crystal; symmetry; system; theory; onset of strong absorption (10 per μm) [eV]; reflectance at 589 nm [%]; refractive index at 589 nm; extinction coefficient at 589 nm; refractive index at 193 nm; extinction coefficient at 193 nm; experimental value
defect chalcopyrite Ga2MnSe4; -; +1% uniaxial strain along [001]; N12; 2.200; 32.32; 3.608; 0.298; 1.960; 1.893; -
8H-SiC; P63mc; +5.4% shear strain between [11-20] and [1-100]; CAM-B3LYP; 8.552; 14.25; 2.213; 0.000; 2.528; 0.000; unstrained SiC (phase not stated): refractive index 2.68
Mg3Cd5S7Te; Cm; -; HSE06; 4.046; 15.08; 2.270; 0.000; 2.420; 1.309; -
Mg2Ti2Ir2InAl; P-4m2; +0.5% biaxial strain in the (001) plane; r2SCAN; 1.507; 58.49; 5.517; 3.269; 1.574; 2.140; -
magnesium molybdenum oxide Mg2MoO5; Cmcm; -; r2SCAN; 3.112; 17.95; 2.470; 0.000; 1.382; 0.597; -
Lu4Si3GeO14; R-3m; -; MS-B86bl; 6.029; 11.64; 2.035; 0.000; 2.754; 0.482; -
gallium hydride Ga5H9; I4mm; -; r2SCAN+D3(BJ); 3.261; 14.62; 2.238; 0.000; 1.626; 1.249; -
orthorhombic SnSe; Pnma; +3.6% shear strain between [100] and [010]; DD-RSH-CAM; 1.611; 47.40; 4.878; 1.596; 1.025; 2.337; unstrained SnSe (Pnma): refractive index 3.8 (at 589 nm)
post-perovskite MgSiO3; -; -3% biaxial strain in the (001) plane; HSE06; 9.269; 6.715; 1.700; 0.000; 1.810; 0.000; unstrained MgSiO3 (enstatite): refractive index 1.65 (approximate average index)
lead hafnium sulfide PbHfS3; R-3; -; r2SCAN; 2.379; 32.82; 3.679; 0.106; 1.742; 1.512; -
Pb5Ge3O8; I4mm; -; TM; 2.523; 26.94; 3.116; 0.343; 1.793; 1.520; -
magnesium cadmium telluride MgCdTe2; Amm2; +2% uniaxial strain along [010]; r2SCAN; 2.839; 22.92; 2.825; 0.173; 1.716; 2.488; -
Li3N; Cmcm; -; r2SCAN; 3.087; 16.57; 2.373; 0.000; 0.962; 1.139; Li3N (P6/mmm): refractive index 2.12 (at 589 nm, only one index listed)
molybdenum sulfide MoS2; P-6m2; at 2 GPa; DSH; 2.310; 38.52; 4.270; 0.096; 2.182; 2.780; MoS2 (hexagonal, P63/mmc) at ambient pressure: refractive index 4.7 (at 589 nm, single value for anisotropic crystal)
magnesium carbide MgC2; P42/mnm; +1.6% biaxial strain in the (001) plane, other dimensions held; HSE06; 5.806; 11.24; 2.009; 0.000; 2.829; 1.199; -
ScAgS2O8; C2/m; -; PBEsol; 4.893; 8.087; 1.795; 0.000; 1.920; 0.287; -
TiScNO2; Imma; -; HSE06; 2.869; 23.76; 2.886; 0.203; 2.227; 1.283; -
HfOI2; R3m; at 1 GPa; PBE0; 3.972; 21.03; 2.694; 0.000; 2.077; 1.337; -
Cu2BiScSe4; I-42m; -; r2SCAN; 1.389; 36.35; 3.597; 1.214; 1.516; 1.564; -
CuPN2; I-42d; -; mBJ; 3.600; 16.91; 2.397; 0.000; 2.007; 0.767; -
InNbO4; P2/c; +1.5% uniaxial strain along [010]; HSE03; 4.948; 13.96; 2.193; 0.000; 2.345; 1.427; -
Al4N2PAs; Pmm2; -; N12-SX; 2.438; 23.01; 2.842; 0.062; 2.254; 1.307; -
chalcopyrite CdSiAs2; -; -; rMS-RPBEl; 1.958; 43.47; 4.676; 0.933; 1.332; 2.391; -
CdAu2SiSe4; Pmn21; -; TASK; 3.080; 22.56; 2.809; 0.003; 2.019; 1.528; -